Calculated properties

crystal, symmetry, theory, result
(NH4)2S5, P2_1/c, r2SCAN+rVV10, electron effective mass m_n* (density of states) 2.1 m_0; electron effective density of states (Nc) at 300 K 7.8e+19 cm⁻³; energy separation to the next conduction band 0.00 eV; hole eff. mass 2.7 m_0; m_h* (DOS) 3.8 m_0; 300 K effective density of valence-band states N_V 1.9e+20 cm⁻³
barium silver tin germanide (BaAg2SnGe), P4/nmm, r2SCAN, unscreened Drude ħω_p 4.99 eV; minimum unscreened plasma energy over polarizations 4.09 eV; lowest plasmon energy ħω_pl 11.26 eV; −ε_1/ε_2 at 633 nm 0.47; solar absorptivity of the opaque material 40 %; visible transmittance T_vis at a film thickness of 10 nm 48 %